Simulation summary

formula & space group & system & functional & remark & result & expt. \\
\hline
arsenic sulfoiodide & C2/m & - & DFT-LDA & - & lowest optical phonon at the zone centre (negative if imaginary) 22.17 cm⁻¹ & - \\
CuSiPS & R3m & - & r2SCAN meta-GGA & - & electron effective mass 0.33 electron masses & - \\
NbTiSi & P4/nmm & - & r2SCAN meta-GGA & - & volume 16.5 Å³ per atom & - \\
Hg$_3$CdMgS$_5$ & R3m & - & r2SCAN meta-GGA & without LO-TO splitting & highest zone-center phonon 359 cm⁻¹ & - \\
InAg$_2$ & Cmcm & +1.5% (001) biaxial strain, out-of-plane dimension fixed & HISS & - & calculated band gap 0.00 eV & - \\
Zr6AgGa & Pm-3 & - & DFT (PBEsol) & - & Poisson's ratio (Hill average) 0.282; longitudinal speed of sound in a polycrystal 5.022 km/s; transverse speed of sound in a polycrystal 2.765 km/s; elastic Debye temperature 336.8 K & - \\
WTa$_5$ & P$\bar{1}$ & - & r2SCAN-L & - & density of states within about 0.4 eV of the Fermi level 1.116 states/eV per atom & - \\
Ti$_8$TaZrHf$_2$ & C2/m & - & OFR2 & doubtful: it includes the strain energy of another functional's geometry & formation energy 0.04 eV per atom & - \\
A15 PtMo$_3$ & - & - & DFT-LDA & - & density of states within about 0.4 eV of the Fermi level 0.985 states/eV per atom & - \\
α-IrV & - & - & WC & - & mean Fermi velocity 2.797 10⁵ m/s & - \\
AgInSnSe4 & I-4 & - & PET-OMat-S (machine-learned potential) & - & volume 29.7 Å³ per atom & - \\
Zr$_4$CN$_3$ & I4/mmm & - & PET-OMat-S (machine-learned potential) & - & formation energy -1.63 eV per atom & - \\
Ga$_2$PtRu & P4/mmm & - & DFT (PBEsol) & - & bulk modulus 215 GPa & - \\
monoclinic ordered CuBS₀.₅Te₀.₅Se & C2, monoclinic & - & WC & - & electron effective mass 0.34 electron masses & - \\
GaCoRuTi & F$\bar{4}$3m & - & r2SCAN meta-GGA & - & density 8.882 g/cm³; mean distance to the nearest neighbour 2.564 Å; lattice constant a 5.921 Å; mean distance from the Ru site to its 8 nearest neighbours 2.564 Å & - \\
AlCd$_4$Ir$_4$B & C2/m & - & r2SCAN meta-GGA & - & mean distance from the Cd site to its 9 nearest neighbours 2.935 Å & - \\
BiLi$_2$Rb$_4$Sb & Amm2 & - & DFT (PBEsol) & without LO-TO splitting & highest zone-center phonon 422 cm⁻¹ & - \\
TiCu3 & P4/mmm & - & DFT-LDA & - & density of states within about 0.2 eV of the Fermi level 0.735 states/eV per atom; mean Fermi velocity 4.085 10⁵ m/s & - \\
InY$_3$N & Pm$\bar{3}$m & in the Sc$_3$InN lattice & DFT (PBEsol) & without LO-TO splitting & highest zone-center phonon 603 cm⁻¹ & - \\
PbSnHf$_2$O$_8$ & C2 & - & revTPSS & - & electron effective mass 0.39 electron masses & - \\
GaNiV$_4$ & Cmmm & - & r2SCAN meta-GGA & - & formation energy -0.09 eV per atom & - \\
CdB$_2$TiO$_6$ & R$\bar{3}$ & - & HSE06 hybrid DFT & - & calculated band gap 4.51 eV & - \\
LaNi2As2 & P-3m1 & on the lattice of SrNi2As2 & PBEsol+DMFT & - & largest lasting moment of a d shell in the paramagnet 0.084 μB; largest instantaneous moment of a d shell 1.032 μB; mass enhancement of the quasiparticles 1.292 & - \\
AlGaPdNi & F$\bar{4}$3m & - & RPA@r2SCAN & - & formation energy -0.59 eV per atom & - \\
VGeO$_4$ & I$\bar{4}$ & -1% uniaxial strain parallel to [001] & HSE06 hybrid DFT & - & magnetic moment 0.17 μB per atom & - \\
Pb$_4$SnSe$_2$Te$_3$ & R3m & - & r2SCAN meta-GGA & - & volume 32.1 Å³ per atom & - \\
TlRbSe & R3m & - & revTPSS & doubtful: it includes the strain energy of another functional's geometry & formation energy -0.72 eV per atom & - \\
Bi$_2$Sn$_2$Te$_5$ & Cm & - & r2SCAN meta-GGA & without LO-TO splitting & highest zone-center phonon 130 cm⁻¹ & - \\
rock-salt sodium fluoride & Fm$\bar{3}$m & - & HSEsol & - & calculated smallest direct gap 8.328 eV & band gap 11.5 eV (approximate value) \\
AgSrO$_2$ & C2/m & - & DFT (PBEsol) & - & volume 15.1 Å³ per atom & - \\
Co$_3$PdGeSi$_3$ & R3 & - & r2SCAN meta-GGA & - & formation energy -0.29 eV per atom & - \\
Mo$_2$NbTa & Fm$\bar{3}$m & - & SevenNet-l3i5 (machine-learned potential) & - & formation energy -0.19 eV per atom & - \\